Simulation summary

## ordered Si$_{0.5}$Ge$_{0.5}$BiTe$_3$ (space group P31m, #157)
BEEF-vdW results
ΔH$_f$: -0.18 eV per atom

## BaFeTeO6 (space group P312)
PBEsol results
remark: doubtful
ΔH$_f$: -1.71 eV per atom

## Y3AlN (space group Cmcm)
HSE06 results
remark: doubtful: it includes the strain energy of another functional's geometry
ΔH$_f$: -0.93 eV per atom

## ordered Sr$_{0.2}$Ca$_{0.8}$S (space group C2/m, #12)
WC results
remark: doubtful: it includes the strain energy of another functional's geometry
ΔH$_f$: -2.35 eV per atom

## Ti$_3$Pd$_3$GeSi$_2$ (space group Imm2, #44)
optPBE-vdW results
remark: doubtful: it includes the strain energy of another functional's geometry
ΔH$_f$: -0.60 eV per atom

## Ga$_2$In$_3$BAsSb$_5$ (space group Pmm2, #25)
PBEsol results
ΔH$_f$: 0.06 eV per atom

## SrCa$_8$Pd$_6$ (space group R$\bar{3}$, #148)
HSE06 results
remark: doubtful: it includes the strain energy of another functional's geometry
ΔH$_f$: -0.61 eV per atom

## Sc$_3$Au$_2$AlZn$_3$ (space group Cm, #8)
r²SCAN+SOC results
ΔH$_f$: -0.65 eV per atom

## monoclinic AlNbO$_4$
LDA results
remark: doubtful: it includes the strain energy of another functional's geometry
ΔH$_f$: -3.25 eV per atom

## AgSi$_2$Bi$_3$ (space group Cc, #9)
OFR2 results
remark: doubtful: it includes the strain energy of another functional's geometry
ΔH$_f$: 0.35 eV per atom

## InLaGa (space group P$\bar{6}$2m, #189)
BEEF-vdW results
ΔH$_f$: -0.55 eV per atom

## LaRuSbO$_6$ (space group P312, #149)
PBEsol results
ΔH$_f$: -1.92 eV per atom